Computed values

tetragonal Ru₂Al₃ [I4/mmm], cobalt diffusion via vacancies, substituting for Ru, as a complex with a vacant Ru site by r2SCAN => Bader charge on Co in the most stable configuration -2.15 e, local magnetic moment on Co in the most stable configuration 0 μB, relaxation volume Ω_rel of the lowest-energy state -5.0 Å³, shortest Co–Al interatomic distance in the most stable configuration 2.45 Å, shortest Co–Ru interatomic distance in the most stable configuration 2.96 Å
β-Si₃N₄ (0001) surface without adsorbates, Co atom (bonded to 4 C and Co, and to N and Si of the surface) of intact adsorbed dicobalt hexacarbonyl tert-butylacetylene, adsorbate coverage of 0.67 per nm² by r2SCAN on r2SCAN+rVV10 geometries (remark: the surface is metastable, as it has a lower form; partly dissociated, with a bond stretched by over 18%; at best metastable, as a reacted form is lower; a bond of the surface opens) => Q_Bader of Co (ground state) 0.39 e, q_Bader(Co) with the core hole (hole charge included) 0.26 e, extra electrons in the adsorbate's Bader volumes with the core hole relative to the ground state (overestimate of charge transfer) 0.46
bare Co(0001) surface, surface Co atom (bonded to 9 Co, and to C and O of the adsorbate; level with the adsorbate-free surface's top heavy atom) beside intact adsorbed CF3COOH, adsorbate coverage of 1.19 per nm² by r2SCAN on r2SCAN+rVV10 geometries => Q_Bader of Co (ground state) 0.09 e, q_Bader(Co) with the core hole (hole charge included) -0.03 e, m_spin at the Co site (ground state) 1.52 μB, local spin moment of Co in the presence of the core hole 0.31 μB